Crystal; Symmetry; System; Method; Remark; Total spin magnetic moment of the cell [Bohr magnetons]; Highest spin moment of any atom [Bohr magnetons]
Cs2TeCl4I2; I4/mmm; neutral iodine antisite on the tellurium site, simulation box of 36 atoms; r2SCAN+rVV10; -; 1; 0.305
Sr3As2; C2/m; tin incorporated on the arsenic sublattice, site fraction 1/14; GGA-PBEsol; doubtful: the cell isn't fully relaxed; 0.749; 0.097
Mg6ZrS8; I4/mmm; P substituting for S (6-fold site), 1 in 16; GGA-PBEsol; doubtful; 0.330; 0.091
MgCd5S2Te4; P3m1; phosphorus incorporated on the tellurium sublattice (site 3 of 4), site fraction 1/12; r2SCAN+D3(BJ)-ATM; doubtful; 0.267; 0.052
ZnTiSiO5; Cc; Al substituting for Si, 1 in 4; DFT-LDA; -; 1; 0.517
LaBiAl2O6; Imm2; titanium incorporated on the bismuth sublattice, site fraction 1/4; DFT-LDA; -; 1; 0.963
ecandrewsite (ZnTiO3); -; hafnium incorporated on the zinc sublattice, 12.5% Hf doping; MS1; -; 2; 0.329
Cs3HSe2O8; C2/m; phosphorus incorporated on the oxygen sublattice (site 2 of 3), 12.5% P doping; mBJ; -; 1; 0.442